Computed values

DFT-LDA predicts that B1 TaC (-1.5% (110) biaxial strain) has a density of states within about 0.2 eV of the Fermi level of 0.301 states/eV per atom, a mean Fermi velocity of 9.708 10⁵ m/s, an energy relative to the unstrained cell of 11.15 meV/atom and a mean in-plane stress, positive in tension of -11.26 GPa. r²SCAN+SOC gives orthorhombic WZr2Ge2Si4 (space group C222) (lattice parameters set to Ta2WGe2Si4 values) a density of states within about 0.2 eV of the Fermi level of 0.213 states/eV per atom. BEEF-vdW predicts that orthorhombic TaSiP2 (space group Amm2) has a density of states within about 0.2 eV of the Fermi level of 0.416 states/eV per atom and a mean Fermi velocity of 4.207 10⁵ m/s. LDA (VWN) predicts that Cu3Au-type Ni3Mn (uniaxial [110] strain of -1%) has a density of states within about 0.2 eV of the Fermi level of 1.291 states/eV per atom, a mean Fermi velocity of 2.165 10⁵ m/s, a spin polarisation near the Fermi level of 16.30 % and a largest spin moment on one atom of 2.948 μB. When unstrained Ni3Mn (Pm-3m) is measured, the ordered moment is 3.18 μB (for Mn, ordered alloy, average Mn moment). TPSS gives tetragonal VTiGe (space group I4/mmm) a density of states within about 0.2 eV of the Fermi level of 0.569 states/eV per atom. MS-PBEl predicts that cubic CrGe (space group P213) (+1.5% (001) biaxial strain) has a density of states within about 0.2 eV of the Fermi level of 0.646 states/eV per atom, a spin polarisation near the Fermi level of -12.29 %, a largest spin moment on one atom of 1.922 μB, an energy relative to the unstrained cell of 4.545 meV/atom and a mean in-plane stress, positive in tension of 4.050 GPa. DFT (PBEsol) predicts that orthorhombic TiW2Ta (space group Imm2) has a density of states within about 0.2 eV of the Fermi level of 0.897 states/eV per atom, a mean Fermi velocity of 4.293 10⁵ m/s, a shear modulus (Hill average) of 81.64 GPa, a Young's modulus (Hill average) of 218.7 GPa, a Poisson's ratio (Hill average) of 0.340 and a longitudinal speed of sound in a polycrystal of 4.681 km/s. HSE06+D3(BJ) gives trigonal MoTaS3Te (space group P3m1) a density of states within about 0.2 eV of the Fermi level of 0.346 states/eV per atom, a shear modulus (Hill average) of 43.41 GPa, a Young's modulus (Hill average) of 107.9 GPa, an elastic constant C11 of 219.6 GPa, an elastic constant C12 of 55.33 GPa and an elastic constant C13 of 13.19 GPa. DFT (r2SCAN) gives Co4Pt5 (space group I4/mmm) a density of states within about 0.2 eV of the Fermi level of 0.668 states/eV per atom, a spin polarisation near the Fermi level of -51.38 % and a largest spin moment on one atom of 2.170 μB. DFT-LDA predicts that tetragonal Zr2Ti (space group I4/mmm) (lattice parameters set to HfZr2 values) has a density of states within about 0.2 eV of the Fermi level of 1.921 states/eV per atom and a mean Fermi velocity of 2.460 10⁵ m/s. WC predicts that PtAu (space group P4/nmm) has a density of states within about 0.2 eV of the Fermi level of 0.992 states/eV per atom and a mean Fermi velocity of 3.748 10⁵ m/s. DFT-LDA gives rhombohedral GaIrMgSr (space group R3m) (lattice parameters set to SrMgNiGa values) a density of states within about 0.2 eV of the Fermi level of 0.520 states/eV per atom.